Calculations on Pt3Ag4 intermetallic (No. 12) with DFT-r2SCAN yield a ΔEf of -0.04 eV atom⁻¹.
With DFT-r2SCAN, we obtain for the zirconium nickel silicide ZrNi6Si6 (No. 191) a ΔEf of -0.55 eV atom⁻¹.